Calculated properties

When the reaction [C5H13O2Si]* + Ru(tmm)(CO)3 → [C5H13O2Si]Ru(tmm)(CO)2* + CO (Ru(tmm)(CO)3 = tricarbonyl(trimethylenemethane)ruthenium) at a full inhibitor layer of trimethoxy(propyl)silane (bound by Si(nPr)(OMe)3 + H* → SiC5H13O2* + CH4O; 1.8 per nm²) on O-terminated TiN(111) with 1 ML O on the sites of the next N layer and H on 1/3 of the O atoms (at a gas pressure of 10 Pa, in a 1.62 nm² simulation cell) is calculated with transition-state theory on rev-vdW-DF2//r²SCAN+rVV10 (remark: not checked against measurements; with estimated vibrations), the Arrhenius E_a of the reaction from the adsorbed state at 250 °C is 2.05 eV, the base-10 logarithm of the unimolecular rate constant from the adsorbed state in s⁻¹ at 250 °C is -6.5, the log10 of the rate constant of the reverse reaction in s⁻¹ at 250 °C is 9.5, the Arrhenius activation energy for product desorption into the gas phase at 250 °C is 0.13 eV, the log10 of the desorption rate constant of the gaseous product in s⁻¹ at 250 °C is 12.5 and the decadic logarithm of the reaction probability per incident molecule at 250 °C is -20.3.

When the gas-phase dissociative ionization e⁻ + AsH2(NMe2) → AsH(NMe2)⁺ + H + 2 e⁻ is calculated with CCSD(T)//ωB97X-D3(BJ) (remark: not checked against measurements), the thermodynamic energy threshold E_thr at 0 K is 9.54 eV.

When a C atom (in C2H6N; bonded to 3 H and N; C-N 1.45 Å) of the adsorbed product of the step Ta(NMe2)5 → Ta(NMe2)4* + NMe2* on pristine Ru(0001) (coverage = 0.99/nm2) is calculated with r²SCAN on r²SCAN+rVV10 geometries (remark: the product may have lower forms), the ground-state Bader charge of C is 0.42 e, the Bader charge on C in the core-hole state, including the charge of the hole is -0.75 e and the screening electrons gained by the adsorbate with the core hole (Bader count, which overstates charge transfer) is 0.67.

When polar orthorhombic (Pca21) Hf0.5Zr0.5O2 with Sc on 6.25% of the cation sites and compensating vacancies on 1.56% of the O sites (clamped to the polar phase's (111) plane at -2% biaxial strain, in its own lowest orientation, one quasi-random Hf15Zr15Sc2O63 cell) is calculated with HSE06 on r²SCAN+rVV10 geometries (remark: not checked against measurements), the total energy difference with respect to the Pca2_1 ferroelectric film is -1.1 meV per formula unit.

When the reaction SiMe2(nBu)(NMe2) → SiMe2(nBu)* + NMe2* (SiMe2(nBu)(NMe2) = butyl(dimethylamino)dimethylsilane) on bare Mo(110) surface (at a gas pressure of 10 Pa, in a 1.12 nm² simulation cell) is calculated with transition-state theory on optB88-vdW//r²SCAN+rVV10 (remark: r2SCAN+rVV10 missed its lab check on sticking probabilities; crowded by its periodic images; with estimated vibrations), the base-10 logarithm of the unimolecular rate constant from the adsorbed state in s⁻¹ at 250 °C is 5.9.

We ran PBE0-D3(BJ)//ωB97X-D3(BJ) on gaseous ZrCp⁻ (triplet, anion of: (cyclopentadienyl)zirconium) and found that its E_elec(S = 2) − E_elec(S = 1) is 0.17 eV.

We ran transition-state theory on rev-vdW-DF2//r²SCAN+rVV10 on the reaction [C4H12NSi]* + Ru(tmm)(CO)3 → [C4H12NSi]Ru(tmm)(CO)2* + CO (Ru(tmm)(CO)3 = tricarbonyl(trimethylenemethane)ruthenium) at a full inhibitor layer of bis(dimethylamino)dimethylsilane (bound by SiMe2(NMe2)2 + H* → SiC4H12N* + C2H7N; 1.9 per nm²) on disordered RuO2 layer on Ru(0001), with 3.8 OH per nm² (a model of ruthenium's native oxide) (1.57 nm² cell, gas at 10 Pa) (remark: not checked against measurements; an unconfirmed saddle; its electronic state is in doubt; one patch of a glass that a learned potential made; with estimated vibrations) and found that its Arrhenius E_a of the reaction from the adsorbed state at 250 °C is 1.96 eV, its base-10 logarithm of the unimolecular rate constant from the adsorbed state in s⁻¹ at 250 °C is -6.4, its log10 of the rate constant of the reverse reaction in s⁻¹ at 250 °C is 6.2 and its decadic logarithm of the reaction probability per incident molecule at 250 °C is -20.6.

When a free-standing [111] nanowire (d = 0.48 nm) of cubic copper (Fm-3m) (10-atom repeat unit) is calculated with RPBE on rescaled r²SCAN geometries (remark: this method missed its lab check on elements' work functions; partly reconstructed from the ideal cut; may not be converged in k-points), the work function is 4.15 eV.